First-principles data

amorphous InZnO_x (In/Zn = 1/1), O atom (bonded to 1 In and 3 Zn at 1.97 to 2.11 Å), defect-free, melt-quenched sample 6 by DFT (r2SCAN) (remark: such values missed their lab check; a learned potential made the glass; the sign means little, as η is near 1) => nuclear quadrupole coupling constant C_Q of ¹⁷O 2.37 MHz, quadrupolar asymmetry parameter η$_Q$ 0.99